Simulation summary

LAK on r²SCAN geometries run on 3C-SiC (space group F-43m) with 0.926% of the C atoms replaced by Ga (4.5×10²⁰ cm⁻³), periodic array of neutral dopants, at the undoped r2SCAN lattice, no spin-orbit coupling (remark: not checked against measurements) finished: computed mean energy of the majority-spin impurity band in the gap (above the valence band edge) = 0.85 eV, computed bottom of the majority-spin impurity band in the gap (above the valence band edge) = 0.79 eV, computed top of the majority-spin impurity band in the gap (above the valence band edge) = 0.91 eV, filling of the majority-spin impurity band in the gap = 100 %, share on Ga of the majority-spin impurity band in the gap = 29 %, share on Ga's neighbors of the majority-spin impurity band in the gap = 24 %
scalar-relativistic r²SCAN run on pair of neutral Ne and Ru atoms in vacuum, lowest electronic state found, spin-unrestricted finished: net number of unpaired spins (0.2 Å apart) = 2, net number of unpaired spins (0.25 Å apart) = 2, net number of unpaired spins (0.3 Å apart) = 2, net number of unpaired spins (0.35 Å apart) = 2, net number of unpaired spins (0.4 Å apart) = 2, net number of unpaired spins (0.45 Å apart) = 2
one-shot HSE06 on r²SCAN+rVV10 orbitals and geometries run on freestanding (101)-oriented rutile TiO2 (P42/mnm) film 6 cation layers thick, 2×1 cell, with 2 × (O replaced by NH) on each face per 50 Å² cell (remark: not checked against measurements) finished: surface energy (mean of both faces, relative to the crystal and free NH3 and H2O at 0 K) = 1.34 J/m2, energy change from the bare film (per O replaced by NH, taking up NH3 and giving off H2O, negative if favorable) = 0.366 eV
DFT-HSE06 run on corundum (Al2O3), He at an interstitial site (He_i), in the lowest form on its migration path (remark: not checked against measurements) finished: lowest principal value of the elastic dipole (positive if it expands the crystal) (charge 0) = 4.5 eV, middle principal value of the elastic dipole (positive if it expands the crystal) (charge 0) = 4.5 eV, highest principal value of the elastic dipole (positive if it expands the crystal) (charge 0) = 5.5 eV
transition-state theory on r²SCAN+rVV10 run on amorphous SiO2 (low density), one CO molecule (remark: not checked against measurements; the glass is a bond-switching model; uncertain by an order of magnitude or more; a real film may be far more permeable) finished: log10 of the permeability in mol/(m s Pa) (dilute gas, 25 °C, median over 5 cells) = -13.1, log10 of the permeability in mol/(m s Pa) (dilute gas, 200 °C, median over 5 cells) = -13.7, log10 of the permeability in mol/(m s Pa) (dilute gas, 400 °C, median over 5 cells) = -13.9, log10 of the permeability in mol/(m s Pa) (dilute gas, 900 °C, median over 5 cells) = -13.8
rev-vdW-DF2 run on c-C(CH3)(O)CHCHCHCHCH/Mo(110) finished: shortest bond from adsorbate O to surface Mo = 2.11 Å, shortest bond from adsorbate C to surface Mo = 2.21 Å, longest C-C bond length within the adsorbate = 1.53 Å, C-O bond length within the adsorbate = 1.50 Å
r²SCAN+rVV10 run on amorphous InGaZnO4, reaction Ga-O + H2 → Ga-H + H-O of one molecule with one Ga-O bond, mean over 3 typical bonds (remark: this method missed its lab check on reaction energies; a learned potential made the glass; the search is unsure in glasses with a metal; reducing the cations instead may be far more favourable; at some sites the attacked bond doesn't fully break) finished: reaction energy (from the free gas and the empty glass, negative if favourable) = 0.92 eV
optB88-vdW//r²SCAN+rVV10 run on clean (110) surface of tungsten, full inhibitor layer of trimethoxy(propyl)silane (bound by Si(nPr)(OMe)3 → SiC5H13O2* + CH2O* + ½ H2), 1.48 nm² cell, 2.0 molecules per nm² (remark: r2SCAN+rVV10 missed its lab check on layers' densities and losses; its electronic state is in doubt) finished: mean reaction energy per molecule = -1.98 eV, reaction energy of putting back the most weakly held molecule = -1.76 eV
scalar-relativistic CCSD(T) run on pair of neutral N and Ni atoms in vacuum, lowest electronic state found, relative to the separate atoms (remark: not checked against measurements) finished: interaction energy (0.125 Å apart) = 9502.8 eV, interaction energy (0.15 Å apart) = 6876.8 eV, interaction energy (0.2 Å apart) = 3896.7 eV, interaction energy (0.25 Å apart) = 2400.8 eV, interaction energy (0.3 Å apart) = 1587.1 eV, interaction energy (0.35 Å apart) = 1105.2 eV
ωB97M-V/C-PCM//B3LYP-D4 run on aqueous cleavage of the Si-O bond of Si(CH=CH2)(OH)2-OSiH3 (a cluster model of a low-k film or a silane's monolayer) by HF with H3O⁺, 3 further explicit waters, etchant at 1 mol/L, its parts already together, associative path (remark: this method missed its lab check) finished: Gibbs energy barrier at 25 °C (largest rise from the reactants or any minimum reached first) = 78.3 kJ/mol, log10 of the Eyring rate per bond in s⁻¹ (25 °C, 1 mol/L of preassociated etchant) = -0.9
ωB97X-D3(BJ) run on O-atom transfer RhCl(CO)2(g) + N2O(g) → RhOCl(CO)2(g) + N2(g) finished: activation entropy at 298 K and 1 bar (from separated reactants, singlet path) = -134.0 J/(mol K), zero-point contribution to the activation enthalpy (from separated reactants, singlet path) = -7.2 kJ/mol
ωB97M-V/SMD//B3LYP-D4 run on breaking of the Si-N bond of the SiN_x model cluster Si(NHSiH3)3-NH2 by the H3PO4/H3O⁺ pair in water, 3 further explicit waters, etchant at 1 mol/L, its parts already together, associative path (remark: this method missed its lab check) finished: electronic energy of the product complex relative to the separated reactants = -160.4 kJ/mol
DFT (LDA) run on perovskite-phase CaTiO3 with La occupying 4 of the Ca sites and Ga occupying 4 of the Ti sites in 8 formula units, one quasi-random cell, stress-free, space group P1, pseudocubic axes a ≤ b ≤ c (remark: not checked against measurements; the perovskite cell's tilts and polarity may come from its cation order; includes local shifts around the defects) finished: mean polar displacement of Ti along a = 0.011 Å, mean polar displacement of Ti along b = 0.024 Å, mean polar displacement of Ti along c = 0.024 Å, ionic polarization from formal charges = 0.9 μC/cm²
rev-vdW-DF2 run on HCN* dissociation to CN* + H* at the (211) surface of rhodium (remark: this method missed its lab check) finished: activation barrier from the adsorbed reactant = 0.38 eV, energy of the transition state relative to the gas-phase reactant = -1.86 eV
harmonic transition-state theory on r²SCAN+rVV10//rev-vdW-DF2 run on cyclo[CH2CH2CH2CH2CH2CH]* to cyclo[CH2CH2CH2CH2CHCH]* + H* over Si-terminated C54-TiSi2(111) (remark: the same calculation in rev-vdW-DF2 missed its lab check on barriers) finished: log10 of the forward rate constant in s⁻¹ (200 °C) = -1.9, log10 of the forward rate constant in s⁻¹ (300 °C) = 0.6, log10 of the forward rate constant in s⁻¹ (400 °C) = 2.4, log10 of the backward rate constant in s⁻¹ (300 °C, per site at unit coverages) = 3.8
PBEsol ΔSCF on r²SCAN+rVV10 geometries run on pristine cobalt (0001) substrate, Cl atom (bonded to 3 Co of the surface; one of 2 alike) of reacted BCl3 (split into BCl (on Co) and 2 × Cl (on Co)), coverage 1.19 per nm² (remark: not checked against measurements; other products may be lower) finished: core-level Cl 2p3/2 binding-energy shift (relative to Cl bonded to B in gaseous BCl3, after adding the adsorbate-free surface's work function) = -3.07 eV